{"compound": "1L-GeS in the SnS-type phase", "system": "at +2% strain along the zigzag axis with the other axis held, in a form with the polar displacement turned along the zigzag axis, on the polar form's lattice", "method": "LDA", "remark": "not checked against measurements", "relative energy (polar phase set to zero) [meV per 4-atom cell]": 59.14}
{"compound": "an SnS-type monolayer of SnS", "system": "at +2% strain along the armchair axis with the other axis held, in a form with no polar shift, on the polar form's lattice", "method": "PBEsol", "remark": "not checked against measurements", "relative energy (polar phase set to zero) [meV per 4-atom cell]": 12.58}
{"compound": "1L-GeSe in the SnS-type phase", "system": "at +2% strain along the armchair axis with the other axis held, in a form with the polar displacement turned along the zigzag axis, on the polar form's lattice", "method": "r2SCAN+rVV10", "remark": "not checked against measurements; the gap closes away from the polar form, so it's sensitive to the k-mesh", "relative energy (polar phase set to zero) [meV per 4-atom cell]": 640.37}
{"compound": "1L-SnTe in the SnS-type phase", "system": "at +4% strain along the armchair axis with the other axis held, in a form with the cell's two metals shifted opposite ways, on the polar form's lattice", "method": "r²SCAN", "remark": "not checked against measurements", "relative energy (polar phase set to zero) [meV per 4-atom cell]": 88.11}
{"compound": "1L-SnSe in the SnS-type phase", "system": "at -2% strain along the zigzag axis with the other axis held, in a form with no polar shift, on the polar form's lattice", "method": "r²SCAN", "remark": "not checked against measurements", "relative energy (polar phase set to zero) [meV per 4-atom cell]": 146.02}